crystal & space group & system & theory & remark & result \\
\hline
Cd$_{2}$Hg$_{2}$STe$_{3}$ & P3m1, trigonal & - & PET-MAD-S 1.6 (machine-learned potential) & - & E$_{f}$ -0.38 eV/atom \\
Ca$_{2}$Zn$_{3}$CdGa$_{2}$Al$_{2}$ & C2, monoclinic & - & DFT (r2SCAN) & - & mean bond length at the Zn site for 5-fold coordination 2.616 Å; mean bond length at the Cd site for 5-fold coordination 2.696 Å \\
Fr$_{2}$RhF$_{5}$ & P4/mmm, tetragonal & ε$_{biax}$ = -1% in the (001) plane & DFT (r2SCAN) & - & (001) out-of-plane strain 0.280 % \\
YSc5WO12 & P1 & - & DFT (PBEsol) & - & E$_{f}$ -3.37 eV/atom \\
TaNbGe & Fmmm, orthorhombic & under uniaxial strain of -1% in the [001] direction & SevenNet-0 (machine-learned potential) & - & atomic volume 17.2 Å³ per atom \\
NiCu$_{2}$Sn & Amm2, orthorhombic & - & DFT (r2SCAN) & - & density of electronic states g(E) within roughly 0.2 eV on either side of the Fermi level 0.417 states/eV per atom \\
Ca$_{2}$OsO$_{6}$ & P-3, trigonal & - & DFT (r2SCAN) & - & softest optical mode frequency at q = 0 (negative if unstable) 101.5 cm^-1 \\
MgNb2Rh3 & P4/mmm & - & DFT (r2SCAN) & - & atomic volume 15.4 Å³ per atom \\
VMo3 & P4/mmm & - & HSE12 & - & second-order elastic constant C$_{13}$ 156.6 GPa; second-order elastic constant C$_{33}$ 525.1 GPa; second-order elastic constant C$_{44}$ 94.76 GPa; isotropic Poisson ratio (VRH) 0.309; longitudinal sound speed in the polycrystalline material 6.801 km s⁻¹; aggregate shear-wave velocity V$_{S}$ 3.577 km s⁻¹ \\
SrAg$_{2}$S$_{2}$ & I4$_{1}$/amd, tetragonal & - & PET-OMat-S (machine-learned potential) & - & bulk modulus B$_{0}$ 38 GPa \\
Sc$_{6}$SiGeC$_{2}$ & Fm-3m, cubic & - & SevenNet-0 (machine-learned potential) & - & softest optical mode frequency at q = 0 (negative if unstable) -95.17 cm^-1 \\
Ca$_{4}$Si$_{2}$SeS$_{7}$ & Pm, monoclinic & - & r2SCAN+D3(BJ) & doubtful: it includes the strain energy of another functional's geometry & mixing energy relative to Ca$_{2}$SiS$_{4}$ and Ca$_{2}$SiSe$_{4}$ in the Ama2 structure 13.63 meV per atom \\
Mg3ZnO4 & R-3m & +1.6% uniaxial strain along [1-100] & PET-MAD-S 1.6+D3(BJ) (machine-learned potential) & - & atomic volume 9.4 Å³ per atom \\
ScZr$_{2}$MgN & P4/mmm, tetragonal & ε$_{biax}$ = +2.4% in the (001) plane & PET-OMat-S (machine-learned potential) & - & softest optical mode frequency at q = 0 (negative if unstable) 165.2 cm^-1 \\
Cd3ZnTe4 & Amm2 & +1.5% uniaxial strain along [100] & DFT (PBEsol) & - & calculated smallest direct gap 0.661 eV \\
GaAl$_{3}$BP$_{5}$ & R3m, rhombohedral & ε$_{biax}$ = -2% in the (0001) plane & DFT (PBEsol) & - & softest optical mode frequency at q = 0 (negative if unstable) 63.55 cm^-1 \\